DFT results

Formula & Symmetry & Method & Theoretical band gap [eV] \\
\hline
IrMnLi$_2$O$_6$ & C2 & HSE & 1.84 \\
Rh2TiGa & Fm-3m & r²SCAN & 0.00 \\